Calculated properties

| formula | space group | case | method | remark | specific surface energy [J m-2] |
|---|---|---|---|---|---|
| VNbO₄ | P4̄2₁m | (1 0 0) slab, 7.0 Å slab | PBEsol | - | 1.08 |
| PdZn3 | I4/mmm | (100) surface, 7.5 Å film | PET-MAD-S 1.6 (machine-learned potential) | - | 1.27 |
| Hf₃Zn₂ | P4/mmm | (1 0 1) slab, 9.5 Å slab | optPBE-vdW | doubtful: it includes the strain energy of another functional's geometry | 1.88 |
| CeRh2Ge2 | I4/mmm | (100) surface, 8.2 Å film | HSE06 | doubtful: it includes the strain energy of another functional's geometry | 1.55 |
| CoPt₂Ni | R3̄m | (112̄0) slab, 5.3 Å slab | HSE06 | doubtful: it includes the strain energy of another functional's geometry | 1.96 |
| CoPd₃ | P4/mmm | (1 1 0) slab, 7.6 Å slab | PBEsol+SOC | doubtful: it includes the strain energy of another functional's geometry | 2.04 |
| SrAgCrTe3 | P21/m | (010) surface, 8.4 Å film | HSE06 | doubtful: it includes the strain energy of another functional's geometry | 0.48 |
| YNi₂CuGa₄ | R3̄m | (101̄0) slab, 5.8 Å slab | PBEsol | doubtful: the cells may differ in a second way, such as a distortion that only some of them made, so their differences needn't come from the stated change | 1.55 |